Computed values

When dicobalt hexacarbonyl tert-butylacetylene adsorbed on fluorinated β-Ga2O3(010), with 2.9 terminal F and 8.7 bridging F per nm² (molecular adsorbate, areal density 0.73 nm⁻²) is calculated with HSE06-D3//r²SCAN+rVV10 (remark: not checked against measurements; the surface is metastable, as it has a lower form), the E_ads (negative for stable adsorption) is -1.23 eV.
We ran rev-vdW-DF2 on the reaction Ir(CH2CHCHCH2)Cp(g) + 2 HCHO(g) → Ir(s) + 9/2 C2H2(g) + 2 CO(g) + 3 H2(g) (remark: this method missed its lab check, putting depositions too far uphill) and found that its reaction energy (electronic) is 9.69 eV, its free energy of reaction, ΔGr, at 200 °C and a partial pressure of 1 bar for each gas is 4.11 eV, its free energy of reaction, ΔGr, at 300 °C and a partial pressure of 1 bar for each gas is 3.13 eV and its free energy of reaction, ΔGr, at 400 °C and a partial pressure of 1 bar for each gas is 2.15 eV.